Computed values

## As3 Mo2 in C2/m, monoclinic
DFT (r2SCAN) results
magnetization M: 0.00 μB/atom

## As2 Mn1 Pd1 Sr1 in P4/mmm, tetragonal
DFT (r2SCAN) results
magnetization M: 0.00 μB/atom

## KCoMnF6 in I-4m2
r2SCAN+U results
magnetization M: 0.00 μB/atom

## Na6O(SO4)S in F-43m
DFT (r2SCAN) results
magnetization M: 0.00 μB/atom

## O7 Pb3 Rb2 in P2/m, monoclinic
r2SCAN+rVV10 results
magnetization M: 0.00 μB/atom

## Ag1 O3 Sb1 in P3̄1c, trigonal
r2SCAN+rVV10 results
magnetization M: 0.00 μB/atom

## Cs1 Hf2 Se6 in Immm, orthorhombic
DFT (r2SCAN) results
magnetization M: 0.00 μB/atom

## Ta3C2N in P3m1
DFT (r2SCAN) results
magnetization M: 0.00 μB/atom